Computed values

LaLuCu₂Ni₂ in No. 164 (keeping the LaScCu₂Ni₂ lattice) was studied in OFR2, where its calculated band gap equals 0.0 eV.

trigonal In$_{2}$Ga$_{2}$N$_{3}$As in P3m1, #156 (under uniaxial strain of -0.8% in the [0001] direction) was studied in DFT (r2SCAN), where its density of states within about 0.2 eV of the Fermi level equals 0.064 states/eV per atom, its energy relative to the unstrained cell equals 0.619 meV/atom and its uniaxial stress, positive in tension equals -1.514 GPa.

A two-dimensional (2D) nanosheet of BiOI (bismuth oxyiodide) was studied in rSCAN, where its ionization energy equals 6.6 eV.

Ba2Pt3CuSn4 in P-4m2 (at 0.5 GPa) was studied in hybrid DFT (HSE06), where its volume equals 24 Å³/atom.